{"compound": "non-crystalline In–Ga–Zn oxide with [In]:[Ga]:[Zn] = 5:1:6", "system": "In atom (neighbours O at 2.05, 2.05 and 2.14 Å; nearest metal Zn at 3.34 Å; 1.96 Å from the defect) with the most spin in its sphere at an O vacancy with one H 2.7 Å away (charge 0; as H on metal; the missing O was bonded to 2 In and 2 Zn; the metals nearest to the vacant site are In at 2.0 Å, Zn at 2.0 Å, In at 2.2 Å, Zn at 2.7 Å and Ga at 3.6 Å)", "method": "LAK on r2SCAN geometries", "remark": "not checked against measurements; a learned potential made the glass; the isotropic part lacks core polarization; this form is never the stable one in HSE06", "isotropic hyperfine parameter a for In-115 [MHz]": 4913, "smallest-magnitude eigenvalue of the In-115 hyperfine matrix [MHz]": 4791, "¹¹⁵In hyperfine interaction along the principal axis of second-strongest coupling [MHz]": 4793, "largest-magnitude principal value of the ¹¹⁵In hyperfine tensor [MHz]": 5157}
{"compound": "glassy InGaZnO4", "system": "In atom (neighbours O at 2.09, 2.09, 2.11, 2.15 and 2.29 Å; nearest metal Zn at 3.10 Å; 4.93 Å from the defect) at an O vacancy holding one H (charge 0; as H on metal; the missing O was bonded to 3 In; nearest metals In at 2.0 Å, In at 2.2 Å, In at 2.3 Å, Zn at 3.1 Å and In at 3.1 Å)", "method": "HSE06 on r2SCAN geometries", "remark": "not checked against measurements; a learned potential made the glass; the structure isn't a minimum in HSE06; it may ionize in a larger cell; this method's Ga and In couplings were 30 to 70% too small in two measured radicals; the isotropic part lacks core polarization; this form is never the stable one in HSE06", "isotropic hyperfine parameter a for In-115 [MHz]": 86.0, "smallest-magnitude eigenvalue of the In-115 hyperfine matrix [MHz]": 85.0, "¹¹⁵In hyperfine interaction along the principal axis of second-strongest coupling [MHz]": 85.0, "largest-magnitude principal value of the ¹¹⁵In hyperfine tensor [MHz]": 88.0}
{"compound": "non-crystalline In–Ga–Zn oxide with [In]:[Ga]:[Zn] = 4:1:1", "system": "In atom (neighbours O at 2.15, 2.16, 2.18, 2.26, 2.28 and 2.31 Å; nearest metal In at 3.14 Å; 2.4 Å from the defect) at an O vacancy with one H 4.2 Å away (charge 0; as H on metal; the missing O was bonded to 1 In and 2 Ga; the metals nearest to the vacant site are In at 1.9 Å, Zn at 2.0 Å, In at 2.4 Å, In at 2.5 Å and Ga at 3.4 Å)", "method": "r2SCAN meta-GGA", "remark": "not checked against measurements; a learned potential made the glass; the structure isn't a minimum in HSE06; this method's Ga and In couplings were 30 to 70% too small in two measured radicals; the isotropic part lacks core polarization; this form is never the stable one in HSE06", "isotropic hyperfine parameter a for In-115 [MHz]": -33.3, "smallest-magnitude eigenvalue of the In-115 hyperfine matrix [MHz]": -32.0, "¹¹⁵In hyperfine interaction along the principal axis of second-strongest coupling [MHz]": -33.4, "largest-magnitude principal value of the ¹¹⁵In hyperfine tensor [MHz]": -34.4}